Simulation summary

With r2SCAN + harmonic transition-state theory, we obtain for a regular O atom near the interface of amorphous Al2O3 on amorphous In3GaZn2O8 (0.6 Å into the amorphous In3GaZn2O8 from interface 2, total charge +1, reaction: O-H → H on another O, sought towards the channel's middle) (remark: one path at one site in one model; only H's modes are counted; no tunnelling; not checked against measurements) a factor by which the forward reaction is faster with hydrogen than with deuterium at 125 °C of 3.4, a factor by which the forward reaction is faster with hydrogen than with deuterium at 400 °C of 2.2, a factor by which the reverse reaction is faster with hydrogen than with deuterium at 125 °C of 3.5 and a factor by which the reverse reaction is faster with hydrogen than with deuterium at 400 °C of 2.3.
With r2SCAN+rVV10//rev-vdW-DF2, we obtain for loss of one H atom from adsorbed CH2NCH to the surface, forming CHNCH* and H*, on Si-terminated CoSi2(111) (remark: the same calculation in rev-vdW-DF2 missed its lab check) a forward activation barrier from the adsorbed reactant of 0.52 eV.
Calculations on a Zn atom (neighbours O at 1.89, 1.92 and 1.96 Å; nearest metal Zn at 2.75 Å; 1.67 Å from the defect) at an O vacancy (charge +1; the missing O was bonded to 1 In and 3 Zn; nearest metals Zn at 1.3 Å, Zn at 1.7 Å, Zn at 2.3 Å, In at 2.6 Å and Zn at 3.3 Å) in amorphous oxide of In and Zn in the atomic ratio 1:5 with LAK on r2SCAN geometries (remark: not checked against measurements; a learned potential made the glass; it may ionize in a larger cell; the isotropic part lacks core polarization; this form is never the stable one in HSE06) yield a contact hyperfine coupling to the Zn-67 nucleus of 191 MHz, a principal value of A(⁶⁷Zn) with the smallest magnitude of 180 MHz, an intermediate-magnitude principal value of the ⁶⁷Zn hyperfine tensor of 181 MHz and a largest-magnitude principal value of the ⁶⁷Zn hyperfine tensor of 213 MHz.
With LAK, we obtain for Pd13Ga5 [C2/m] (r2SCAN structure, axes b < c < a) a resistivity times electron mean free path (same λ for all states, from the directional mean of the conductivity) of 21.0 ×10⁻¹⁶ Ω m².
Calculations on a Ga atom (bonded to 4 O; 2.35 Å from the defect) at interstitial H (charge +1; as a hydroxyl; nearest metals Ga at 2.3 Å, Ga at 2.5 Å, Zn at 2.6 Å, In at 2.7 Å and Zn at 3.2 Å) in a-In–Ga–Zn–O with cation ratio In:Ga:Zn = 2:2:1 with HSE06 on r2SCAN geometries (remark: such values missed their lab check; a learned potential made the glass) yield a ⁷¹Ga C_Q of 10.1 MHz.
With rev-vdW-DF2//r2SCAN+rVV10, we obtain for the reaction O(surface) + H2S(g) → S(surface) + H2O(g) on initially bare surface of amorphous InGaZnO4 with sulfur replacing 1.7 oxygen atoms per square nanometer (1.16 nm² cell) (remark: not checked against measurements; one patch of a glass that a learned potential made) an average reaction energy from zero to this coverage of -1.32 eV and a mean ΔE_rxn from 0.9 nm⁻² up to this coverage of -1.26 eV.
With CCSD(T)//ωB97X-D3(BJ), we obtain for the gas-phase dissociative ionization e⁻ + Zn(MeCp) → Zn + MeCp⁺ + 2 e⁻ (remark: not checked against measurements; a ground state's spin is unsure) a thermodynamic threshold energy at 0 K of 8.95 eV.
Calculations on polar orthorhombic (Pca21) ZrO2 with Lu on 3.12% of the cation sites and Ta on 3.12% of the cation sites (stress-free, one quasi-random Zr30LuTaO64 cell) with PBEsol yield an average low-frequency dielectric constant at constant strain of 26.4, a static dielectric constant along the long a axis at fixed strain of 22.8, a static dielectric constant along b at fixed strain of 29.0 and a static relative permittivity εr along the polar c-axis at constant strain of 27.3.
With transition-state theory on optB88-vdW//r2SCAN+rVV10, we obtain for trimethylaluminium adsorbed on a full inhibitor layer of butanethiol (bound by BuSH → C4H9S* + ½ H2; 5.7 per nm²) on bare ruthenium(0001) (1.57 nm² cell, gas at 10 Pa) (remark: not checked against measurements; with estimated vibrations) a log10 of the equilibrium fractional coverage by the intact molecule at 250 °C, ignoring reactions of -7.6.
With r2SCAN on r2SCAN+rVV10 geometries, we obtain for a surface N atom (bonded to H and 3 Ti; level with the surface's top heavy atom; one of 12 alike) of TiN(111), with a full layer of NH in the places of the next N (remark: an idealized termination) a net Bader charge of the nitrogen atom in the ground state of -1.48 e and a Bader charge on N in the core-hole state, including the charge of the hole of -1.33 e.
With r2SCAN+rVV10, we obtain for Hf0.5Zr0.5O2, tetragonal, S.G. P42/nmc, 3.12% of cation sites occupied by Ti (stress-free, one quasi-random Zr16Hf15TiO64 cell) a crystallographic density of 8.140 g cm⁻³ and an effective polar-mode frequency of 183 cm^-1.
Calculations on Sr and Ti co-doped wurtzite GaN (8.33% and 8.33% of cation sites, respectively) (stress-free, one quasi-random Ga40Sr4Ti4N48 cell) with r2SCAN+rVV10 yield an average Bader charge of Ga of 1.65 e, an average Bader charge of Sr of 1.45 e, an average Bader charge of Ti of 2.05 e and an average Bader charge of N of -1.66 e.
Calculations on gaseous ZrCp2Cl (name: chlorobis(cyclopentadienyl)zirconium) with PBE0-D3(BJ)//ωB97X-D3(BJ) (remark: not checked against measurements) yield a first vertical ionization energy of 6.10 eV, an adiabatic ionization energy (AIE) of 6.09 eV and a vertical electron affinity of 0.24 eV.
Calculations on the C_S/V_S complex (vacancy on the opposite side of the layer) in free-standing monolayer 2H-MoS2 with r2SCAN+rVV10 + spin-orbit coupling (remark: such values missed their lab check) yield a donor level (+/0) above Ev of -0.27 eV, a donor level (+/0) below Ec of 2.00 eV, a (+1/0) charge transition level relative to the vacuum level of -6.39 eV, an acceptor level (0/-) above Ev of 1.51 eV, an acceptor level (0/-) below Ec of 0.22 eV and a (0/-1) charge transition level relative to the vacuum level of -4.61 eV.
With transition-state theory on HSE06-D3(BJ)//r2SCAN+rVV10, we obtain for the reaction O-H* + Ru(tmm)(CO)3 → O-Ru(CO)3(tmm·H)* (Ru(tmm)(CO)3 = tricarbonyl(trimethylenemethane)ruthenium) at a full inhibitor layer of (dimethylamino)dimethyl(octyl)silane (bound by SiMe2(nOct)(NMe2) + H* → SiC10H23* + C2H7N; 0.7 per nm²) on methylated a-SiO2 representing SiOCH, with surface densities of 2.8 nm⁻² for Si-CH3 and 1.4 nm⁻² for OH (1.45 nm² cell, gas at 10 Pa) (remark: not checked against measurements; one patch of a glass that a learned potential made; the slab may have a lower form; with estimated vibrations) a log10 of the rate constant from the adsorbed state in s⁻¹ at 250 °C of -14.0.
With detailed balance with unit sticking on optB88-vdW//rev-vdW-DF2, we obtain for Sc(N(CH3)2)3 adsorbed on Sc/Si-terminated ScSi(010) (axes c < a < b) (remark: the same calculation in rev-vdW-DF2 missed its lab check on binding energies; the program warned about an electronic state) a desorption rate constant at 200 °C, log10(k/s⁻¹) of -22.8, a desorption rate constant at 300 °C, log10(k/s⁻¹) of -15.4 and a desorption rate constant at 400 °C, log10(k/s⁻¹) of -10.3.
With PW6B95-D3(BJ)//ωB97X-D3(BJ), we obtain for the gas-phase reaction MoOF4 + HOSiH2OSiH2OH → Mo(OSiH2OSiH2OH)(OH)F4 (path: proton relay through the neighboring OH; second reactant: a molecular model of a pair of neighbouring silanols; surface modeled: silica) (remark: not checked against measurements; the direct proton transfer may be lower) a Δ‡H at 298 K (singlet PES, referenced to separated reactants) of 43.2 kJ mol⁻¹.
With LDA, we obtain for In-doped tetragonal (P42/nmc) ZrO2 with In on 6.25% of cation sites and compensating vacancies on 1.56% of O sites (clamped to the polar phase's (111) plane at 0% biaxial strain, in its own lowest orientation, one quasi-random Zr30In2O63 cell) (remark: not checked against measurements) a direction-averaged optical permittivity of 5.53.
With transition-state theory on rev-vdW-DF2//r2SCAN+rVV10, we obtain for bis(diethylamino)silane adsorbed on a full inhibitor layer of butanethiol (bound by BuSH → C4H9* + S* + ½ H2; 2.7 per nm²), less one molecule per cell, on bare W(110) (1.48 nm² cell, gas at 10 Pa) (remark: not checked against measurements; with estimated vibrations) a log10 of the equilibrium fractional coverage by the intact molecule at 250 °C, ignoring reactions of 0.0.
Calculations on germanium on the zinc site with added hydrogen near the interface of a-Al2O3 on a-InGaZn4O7 (2.3 Å into the amorphous InGaZn4O7 from interface 1) with TASK (remark: one site in one model; one charge is only metastable; the glass itself may hold the carrier; includes a wider rearrangement of the stack; its depth differs with its charge; the same calculation in HSE06 missed its lab check) yield a +3/+2 trap level above the valence band edge of amorphous InGaZn4O7 of 2.30 eV.
Calculations on an O atom (bonded to 3 Hf at 1.99 to 2.12 Å; 3.0 Å from the defect's centre; 4.3 Å into the monoclinic HfO2(001) from the electrode's outer plane) at Al on Hf's site (2.8 Å into the monoclinic HfO2(001) from the electrode's outer plane) in a stack of monoclinic HfO2(001) sandwiched between Ti3AlC(001) electrodes with PBEsol ΔSCF on r2SCAN geometries (remark: atoms' shifts narrowly missed their lab check; one small model of the interface; the stack's own moments are left out; the oxide's binding energies are probably too high) yield an O 1s BE (vs. EF, calibrated to one measured line) of 531.33 eV.
Calculations on the aqueous cleavage of the Si-Si bond of SiH(SiH3)2-SiH3 (a cluster model of silicon) by water (helped by H3PO4) (3 further explicit waters, etchant at 1 mol/L, associative path) with LC-ωPBE-D3(BJ)/SMD//B3LYP-D4 (remark: this method missed its lab check; the change with temperature is unreliable) yield a log10 of the Eyring rate constant per bond (s⁻¹) at 80 °C and 1 M etchant of -14.1 and a log10 of the Eyring rate constant per bond (s⁻¹) at 160 °C and 1 M etchant of -11.0.
With ωB97M-V//ωB97X-D3(BJ), we obtain for the gas-phase dissociation InCl(NMe3) → In(NMe3) + Cl (remark: not checked against measurements) a bond dissociation energy D_0 of 4.64 eV.
Calculations on Sb substituting for As at the (111) coherent twin boundary in AsGa [F-43m] (a rotation twin, charge 0, relative to its site in the bulk) with r2SCAN (VASP) (remark: not checked against measurements) yield a site energy at 1.2 Å from the fault center toward the cation face (hexagonal stacking) of -0.019 eV, a segregation energy E_seg (negative if favorable) in locally cubic stacking, 2.1 Å from the fault center on the anion-face side of -0.009 eV, a site energy ΔE in a cubic stacking environment, 4.5 Å from the centre of the planar defect towards the cation-terminated face of -0.001 eV and a segregation energy E_seg (negative if favorable) in locally cubic stacking, 5.3 Å from the fault center on the anion-face side of -0.001 eV.